Simulation summary

Formula & Symmetry & System & Theory & Remark & E$_{form}$ [eV] \\
\hline
BiSbS3 & Cm & neutral S vacancy (next to 2 Sb), 30-atom cell, from the pure elements & DFT-LDA & doubtful: it includes the strain energy of another functional's geometry & 1.76 \\
alpha-quartz germanium(IV) oxide & - & point defect V$_\text{Ge}^{0}$, 27-atom cell, O-rich & GGA-PBEsol & doubtful & 7.08 \\